| compound | space group | theory | average volume per atom [Å^3/atom] |
|---|---|---|---|
| Cd2HgSeTe2 | P3m1 | Stillinger-Weber (force field) | 31.8 |